PBEsol gives SrCaAl2O6 [P4/mmm] (+1.5% uniaxial strain parallel to [001]) a density of states within about 0.2 eV of the Fermi level of 0.639 states/eV per atom.